Computed values

* Eu2Ni3 [P-3m1]: SevenNet-l3i5 (machine-learned potential) (remark: doubtful: it relaxed to a cell whose proportions differ from the given one's by over 8%) formation energy -0.24 eV/atom
* HfZrTi2S4Se4 [C2/m], 4 GPa: GFN1-xTB (tight binding) (remark: doubtful: it relaxed to a cell whose proportions differ from the given one's by over 8%) calculated band gap 0.00 eV
* Fe3As [Pm-3n]: r2SCAN meta-GGA Poisson's ratio (Hill average) 0.293, longitudinal speed of sound in a polycrystal 5.308 km/s, transverse speed of sound in a polycrystal 2.871 km/s, elastic Debye temperature 412.4 K
* GeIn2S4 [I-4m2]: r2SCAN meta-GGA calculated band gap 0.00 eV